surface-bound SiCl3I on silicon-terminated Mo3Si(110)
functional: rev-vdW-DF2
remark: this method missed its lab check on binding energies; an adsorbed state has a lower form, perhaps behind a barrier
G_ads (harmonic), 10 Pa, 200 °C: 0.56 eV
G_ads (harmonic), 10 Pa, 300 °C: 0.81 eV
G_ads (harmonic), 10 Pa, 400 °C: 1.06 eV

MoF3 adsorbed on the Mo(110) surface
functional: optB88-vdW//rev-vdW-DF2
remark: the same calculation in rev-vdW-DF2 missed its lab check on binding energies; some starts fell apart, so it may be short-lived
G_ads (harmonic), 10 Pa, 200 °C: -2.83 eV
G_ads (harmonic), 10 Pa, 300 °C: -2.55 eV
G_ads (harmonic), 10 Pa, 400 °C: -2.27 eV

SiI2 adsorbed on Si-terminated IrSi(011) (axes b < a < c)
functional: RPBE//rev-vdW-DF2
remark: the same calculation in rev-vdW-DF2 missed its lab check on binding energies
G_ads (harmonic), 10 Pa, 200 °C: -0.95 eV
G_ads (harmonic), 10 Pa, 300 °C: -0.68 eV
G_ads (harmonic), 10 Pa, 400 °C: -0.40 eV

Al(CH3CH(CH2)CH3)2(acac) adsorbed on Al/Rh-terminated RhAl(110), acac: acetylacetonate
functional: r2SCAN+rVV10//rev-vdW-DF2
remark: the same calculation in rev-vdW-DF2 missed its lab check on binding energies
G_ads (harmonic), 10 Pa, 200 °C: -0.48 eV
G_ads (harmonic), 10 Pa, 300 °C: -0.12 eV
G_ads (harmonic), 10 Pa, 400 °C: 0.24 eV

H2* on TiSi2(131) (C54 phase, Si/Ti termination, cell with a < b < c)
functional: r2SCAN+rVV10//rev-vdW-DF2
remark: the same calculation in rev-vdW-DF2 missed its lab check on binding energies
G_ads (harmonic), 10 Pa, 200 °C: 0.49 eV
G_ads (harmonic), 10 Pa, 300 °C: 0.66 eV
G_ads (harmonic), 10 Pa, 400 °C: 0.84 eV

SiH2Br2 adsorbed on W(110)
functional: rev-vdW-DF2
remark: this method missed its lab check on binding energies; some starts fell apart, so it may be short-lived
G_ads (harmonic), 10 Pa, 200 °C: -1.61 eV
G_ads (harmonic), 10 Pa, 300 °C: -1.35 eV
G_ads (harmonic), 10 Pa, 400 °C: -1.09 eV

TaBr5 adsorbed on Al-terminated Al3Ta(110)
functional: rev-vdW-DF2
remark: this method missed its lab check on binding energies
G_ads (harmonic), 10 Pa, 200 °C: -0.97 eV
G_ads (harmonic), 10 Pa, 300 °C: -0.70 eV
G_ads (harmonic), 10 Pa, 400 °C: -0.43 eV

AlH2(CH3CH(CH3)O) on Al3Ti(110), Al termination
functional: optB88-vdW//rev-vdW-DF2
remark: the same calculation in rev-vdW-DF2 missed its lab check on binding energies
G_ads (harmonic), 10 Pa, 200 °C: -0.96 eV
G_ads (harmonic), 10 Pa, 300 °C: -0.68 eV
G_ads (harmonic), 10 Pa, 400 °C: -0.39 eV

CH3C(O)CHCCH2 adsorbate on a Sc/Si-terminated ScSi(010) slab (bulk axes c < a < b)
functional: r2SCAN+rVV10//rev-vdW-DF2
remark: the same calculation in rev-vdW-DF2 missed its lab check on binding energies; the program warned about an electronic state
G_ads (harmonic), 10 Pa, 200 °C: -2.47 eV
G_ads (harmonic), 10 Pa, 300 °C: -2.16 eV
G_ads (harmonic), 10 Pa, 400 °C: -1.86 eV

MoI3 on Si-terminated hexagonal MoSi2(10-11)
functional: optB88-vdW//rev-vdW-DF2
remark: the same calculation in rev-vdW-DF2 missed its lab check on binding energies; the surface itself rearranges; some starts fell apart, so it may be short-lived
G_ads (harmonic), 10 Pa, 200 °C: -2.82 eV
G_ads (harmonic), 10 Pa, 300 °C: -2.51 eV
G_ads (harmonic), 10 Pa, 400 °C: -2.21 eV

AlHCl2 adsorbed on the Ru(0001) surface
functional: RPBE//rev-vdW-DF2
remark: the same calculation in rev-vdW-DF2 missed its lab check on binding energies
G_ads (harmonic), 10 Pa, 200 °C: -0.77 eV
G_ads (harmonic), 10 Pa, 300 °C: -0.51 eV
G_ads (harmonic), 10 Pa, 400 °C: -0.26 eV

N2 adsorbed on Si-terminated ZrSi2(021) (axes c < a < b)
functional: rev-vdW-DF2
remark: this method missed its lab check on binding energies
G_ads (harmonic), 10 Pa, 200 °C: 0.72 eV
G_ads (harmonic), 10 Pa, 300 °C: 0.93 eV
G_ads (harmonic), 10 Pa, 400 °C: 1.15 eV

CH2CHCHCH2 adsorbed on the Rh(211) surface
functional: RPBE//rev-vdW-DF2
remark: the same calculation in rev-vdW-DF2 missed its lab check on binding energies
G_ads (harmonic), 10 Pa, 200 °C: -0.42 eV
G_ads (harmonic), 10 Pa, 300 °C: -0.15 eV
G_ads (harmonic), 10 Pa, 400 °C: 0.12 eV

AlI3 adsorbed on the Al-terminated θ-CuAl2(001) surface
functional: rev-vdW-DF2
remark: this method missed its lab check on binding energies; some starts fell apart, so it may be short-lived
G_ads (harmonic), 10 Pa, 200 °C: -0.84 eV
G_ads (harmonic), 10 Pa, 300 °C: -0.57 eV
G_ads (harmonic), 10 Pa, 400 °C: -0.31 eV

CH3CH(CH3)NC(CH3)NC(CH3)CH3 adsorbed on the Cu(111) surface
functional: optB88-vdW//rev-vdW-DF2
remark: the same calculation in rev-vdW-DF2 missed its lab check on binding energies
G_ads (harmonic), 10 Pa, 200 °C: 0.44 eV
G_ads (harmonic), 10 Pa, 300 °C: 0.76 eV
G_ads (harmonic), 10 Pa, 400 °C: 1.08 eV

CH3CH2NHCH3 adsorbed on the Ir(111) surface
functional: r2SCAN+rVV10//rev-vdW-DF2
remark: the same calculation in rev-vdW-DF2 missed its lab check on binding energies
G_ads (harmonic), 10 Pa, 200 °C: -0.46 eV
G_ads (harmonic), 10 Pa, 300 °C: -0.19 eV
G_ads (harmonic), 10 Pa, 400 °C: 0.08 eV

Ni(EtCp)2 adsorbed on Si-terminated NiSi2(111)
functional: rev-vdW-DF2
remark: this method missed its lab check on binding energies
G_ads (harmonic), 10 Pa, 200 °C: 0.06 eV
G_ads (harmonic), 10 Pa, 300 °C: 0.38 eV
G_ads (harmonic), 10 Pa, 400 °C: 0.71 eV

Al(N(CH3)2)2(acac) adsorbed on Al-terminated RuAl(100), acac: acetylacetonate
functional: rev-vdW-DF2
remark: this method missed its lab check on binding energies
G_ads (harmonic), 10 Pa, 200 °C: -1.66 eV
G_ads (harmonic), 10 Pa, 300 °C: -1.30 eV
G_ads (harmonic), 10 Pa, 400 °C: -0.94 eV

SiH3CH2CHCH2 adsorbed on Ni-terminated δ-Ni2Si(100) (axes b < a < c)
functional: r2SCAN+rVV10//rev-vdW-DF2
remark: the same calculation in rev-vdW-DF2 missed its lab check on binding energies
G_ads (harmonic), 10 Pa, 200 °C: -1.72 eV
G_ads (harmonic), 10 Pa, 300 °C: -1.42 eV
G_ads (harmonic), 10 Pa, 400 °C: -1.12 eV

cyclo[CH(SiCl3)CHCHCHCH](ads) on TiSi(210) (Si-terminated, axis convention b < c < a)
functional: r2SCAN+rVV10//rev-vdW-DF2
remark: the same calculation in rev-vdW-DF2 missed its lab check on binding energies
G_ads (harmonic), 10 Pa, 200 °C: 0.32 eV
G_ads (harmonic), 10 Pa, 300 °C: 0.59 eV
G_ads (harmonic), 10 Pa, 400 °C: 0.85 eV

surface-bound HCN on silicon-terminated TaSi2(10-12)
functional: r2SCAN+rVV10//rev-vdW-DF2
remark: the same calculation in rev-vdW-DF2 missed its lab check on binding energies
G_ads (harmonic), 10 Pa, 200 °C: -0.91 eV
G_ads (harmonic), 10 Pa, 300 °C: -0.64 eV
G_ads (harmonic), 10 Pa, 400 °C: -0.38 eV

surface-bound Al(2,4-pentanedionate)Cl2 on NiAl (110), Al/Ni-terminated, acac: acetylacetonate
functional: r2SCAN+rVV10//rev-vdW-DF2
remark: the same calculation in rev-vdW-DF2 missed its lab check on binding energies
G_ads (harmonic), 10 Pa, 200 °C: 0.23 eV
G_ads (harmonic), 10 Pa, 300 °C: 0.51 eV
G_ads (harmonic), 10 Pa, 400 °C: 0.79 eV

CH2CCH2 adsorbed on Pt(111)
functional: r2SCAN+rVV10//rev-vdW-DF2
remark: the same calculation in rev-vdW-DF2 missed its lab check on binding energies
G_ads (harmonic), 10 Pa, 200 °C: -1.48 eV
G_ads (harmonic), 10 Pa, 300 °C: -1.20 eV
G_ads (harmonic), 10 Pa, 400 °C: -0.93 eV

RuF4 on CsCl-type RuSi(110) terminated by both Ru and Si
functional: optB88-vdW//rev-vdW-DF2
remark: the same calculation in rev-vdW-DF2 missed its lab check on binding energies
G_ads (harmonic), 10 Pa, 200 °C: -2.65 eV
G_ads (harmonic), 10 Pa, 300 °C: -2.34 eV
G_ads (harmonic), 10 Pa, 400 °C: -2.04 eV

NH3 adsorbed on the Co/Si termination of CoSi2(110)
functional: optB88-vdW//rev-vdW-DF2
remark: the same calculation in rev-vdW-DF2 missed its lab check on binding energies
G_ads (harmonic), 10 Pa, 200 °C: 0.09 eV
G_ads (harmonic), 10 Pa, 300 °C: 0.31 eV
G_ads (harmonic), 10 Pa, 400 °C: 0.53 eV

SiH2I2(ads) on the mixed Ni–Si termination of NiSi(010) (unit cell edges b < a < c)
functional: rev-vdW-DF2
remark: this method missed its lab check on binding energies; some starts fell apart, so it may be short-lived
G_ads (harmonic), 10 Pa, 200 °C: 0.00 eV
G_ads (harmonic), 10 Pa, 300 °C: 0.27 eV
G_ads (harmonic), 10 Pa, 400 °C: 0.54 eV

H2 adsorbed on the N/Ti termination of TiN(100)
functional: optB88-vdW//rev-vdW-DF2
remark: the same calculation in rev-vdW-DF2 missed its lab check on binding energies
G_ads (harmonic), 10 Pa, 200 °C: 0.78 eV
G_ads (harmonic), 10 Pa, 300 °C: 0.95 eV
G_ads (harmonic), 10 Pa, 400 °C: 1.13 eV

SiH4 adsorption on Si-terminated MnP-type RhSi(011), axes ordered b < a < c
functional: r2SCAN+rVV10//rev-vdW-DF2
remark: the same calculation in rev-vdW-DF2 missed its lab check on binding energies
G_ads (harmonic), 10 Pa, 200 °C: 0.56 eV
G_ads (harmonic), 10 Pa, 300 °C: 0.78 eV
G_ads (harmonic), 10 Pa, 400 °C: 0.99 eV

surface-bound CH3CCH on silicon-terminated Mo5Si3(110)
functional: RPBE//rev-vdW-DF2
remark: the same calculation in rev-vdW-DF2 missed its lab check on binding energies
G_ads (harmonic), 10 Pa, 200 °C: -0.43 eV
G_ads (harmonic), 10 Pa, 300 °C: -0.15 eV
G_ads (harmonic), 10 Pa, 400 °C: 0.12 eV

IrF3 adsorbed on the Al/Ir termination of IrAl(110)
functional: r2SCAN+rVV10//rev-vdW-DF2
remark: the same calculation in rev-vdW-DF2 missed its lab check on binding energies
G_ads (harmonic), 10 Pa, 200 °C: -4.03 eV
G_ads (harmonic), 10 Pa, 300 °C: -3.73 eV
G_ads (harmonic), 10 Pa, 400 °C: -3.44 eV

CoCp2 adsorbed on Co(0001)
functional: r2SCAN+rVV10//rev-vdW-DF2
remark: the same calculation in rev-vdW-DF2 missed its lab check on binding energies
G_ads (harmonic), 10 Pa, 200 °C: 0.06 eV
G_ads (harmonic), 10 Pa, 300 °C: 0.33 eV
G_ads (harmonic), 10 Pa, 400 °C: 0.60 eV

Al(N(CH3)2)3 adsorbed on Al/Sc-terminated Al3Sc(111)
functional: optB88-vdW//rev-vdW-DF2
remark: the same calculation in rev-vdW-DF2 missed its lab check on binding energies
G_ads (harmonic), 10 Pa, 200 °C: -0.69 eV
G_ads (harmonic), 10 Pa, 300 °C: -0.39 eV
G_ads (harmonic), 10 Pa, 400 °C: -0.10 eV